a-InGaZnO₄ (cooling rate 270 K/ps), O atom (bonded to 1 In and 2 Ga; 3.49 Å from the defect) at an O vacancy holding one H (charge -1; as H on metal; the missing O was bonded to 1 In and 2 Ga; nearest metals Ga at 1.7 Å, Ga at 1.8 Å, In at 2.5 Å, Ga at 3.4 Å and Zn at 3.4 Å)
functional: r2SCAN meta-GGA
remark: such values missed their lab check; a learned potential made the glass; metals trap two of the electrons, and in HSE06 such forms are almost never as stable as charge +1; includes a lasting rearrangement of the glass
¹⁷O quadrupolar coupling constant C_Q: 6.24 MHz
quadrupolar asymmetry parameter ηQ: 0.15